{"compound": "tetragonal Bi2O2Se", "space_group": "I4/mmm", "system": "Ge_Bi, substitution level 1/10", "method": "SevenNet-0 (machine-learned potential)", "substitution energy E_sub [eV]": 0.24}